According to r2SCAN, monoclinic Pt$_{2}$NiCo$_{3}$ (C2/m, monoclinic) has a mass per unit volume of 13.82 g/cm³, a mean nearest-neighbour distance of 2.514 angstrom, a unit-cell parameter a of 8.626 angstrom, a b-axis lattice constant of 2.672 angstrom, a c lattice constant of 7.149 angstrom and an angle β between the conventional lattice vectors a and c of 114.1 deg. At the r2SCAN level, monoclinic IrGe (P2$_{1}$/c, monoclinic) shows a mass per unit volume of 14.54 g/cm³, a mean nearest-neighbour distance of 2.452 angstrom, a unit-cell parameter a of 4.821 angstrom, a b-axis lattice constant of 4.638 angstrom, a c lattice constant of 5.927 angstrom and an angle β between the conventional lattice vectors a and c of 114.0 deg. According to rev-vdW-DF2, 2H-WSSe (P6$_{3}$mc, hexagonal) has a mass per unit volume of 8.497 g/cm³, a mean nearest-neighbour distance of 2.462 angstrom, a unit-cell parameter a of 3.235 angstrom, a c lattice constant of 12.72 angstrom and an average distance from the W site to its 6 nearest neighbors of 2.482 angstrom. At the r2SCAN level, cubic MoP$_{2}$ (molybdenum diphosphide) (Pa-3, cubic) shows a mass per unit volume of 4.809 g/cm³, a mean nearest-neighbour distance of 2.298 angstrom, a unit-cell parameter a of 6.019 angstrom and a d$_{min}$(Mo–any atom) of 2.542 angstrom. At the r2SCAN level, tetragonal ScNi$_{2}$InN (P4/mmm, tetragonal) shows a mass per unit volume of 7.115 g/cm³, a mean nearest-neighbour distance of 2.199 angstrom, a unit-cell parameter a of 4.036 angstrom, a c lattice constant of 4.173 angstrom and an average distance from the Ni site to its 2 nearest neighbors of 2.018 angstrom. According to r2SCAN, cubic In$_{2}$Sn (Fm-3m, cubic) has a mass per unit volume of 6.266 g/cm³, a mean nearest-neighbour distance of 3.107 angstrom, a unit-cell parameter a of 7.174 angstrom and an average distance from the Sn site to its 8 nearest neighbors of 3.107 angstrom. At the PBEsol level, trigonal Pt$_{3}$AgCu$_{4}$In$_{4}$ (P3m1, trigonal) shows a mass per unit volume of 12.32 g/cm³, a mean nearest-neighbour distance of 2.649 angstrom, a unit-cell parameter a of 4.436 angstrom, a c lattice constant of 11.13 angstrom and a mean distance between the Pt site and its first-shell neighbors of 2.909 angstrom. According to PBEsol, orthorhombic Ge$_{3}$Se$_{4}$ (Pbam, orthorhombic) has a mass per unit volume of 5.716 g/cm³, a mean nearest-neighbour distance of 2.638 angstrom, a unit-cell parameter a of 7.754 angstrom, a b-axis lattice constant of 10.70 angstrom, a c lattice constant of 3.737 angstrom and a mean distance between the Ge site and its first-shell neighbors of 2.785 angstrom. At the r2SCAN level, orthorhombic Rh$_{4}$Ni$_{2}$Pd$_{3}$ (Immm, orthorhombic) shows a mass per unit volume of 11.44 g/cm³, a mean nearest-neighbour distance of 2.631 angstrom, a unit-cell parameter a of 3.756 angstrom, a b-axis lattice constant of 8.053 angstrom, a c lattice constant of 8.144 angstrom and an average distance from the Rh site to its 12 nearest neighbors of 2.685 angstrom. At the r2SCAN level, orthorhombic B$_{2}$AsSb (Aem2, orthorhombic) shows a mass per unit volume of 5.725 g/cm³, a mean nearest-neighbour distance of 2.121 angstrom, a unit-cell parameter a of 7.119 angstrom, a b-axis lattice constant of 7.107 angstrom, a c lattice constant of 10.01 angstrom and an average distance from the B site to its 4 nearest neighbors of 2.178 angstrom. According to r2SCAN, Ag8Cd (I4/mmm) has a mass per unit volume of 10.23 g/cm³, a mean nearest-neighbour distance of 2.899 angstrom, a unit-cell parameter a of 8.755 angstrom, a c lattice constant of 4.132 angstrom and an average distance from the Cd site to its 12 nearest neighbors of 2.932 angstrom. At the PBEsol level, monoclinic K$_{2}$OsRuF$_{12}$ (C2, monoclinic) shows a mass per unit volume of 3.317 g/cm³, a mean nearest-neighbour distance of 1.976 angstrom, a unit-cell parameter a of 12.25 angstrom, a b-axis lattice constant of 9.655 angstrom, a c lattice constant of 5.689 angstrom and an angle β between the conventional lattice vectors a and c of 117.2 deg.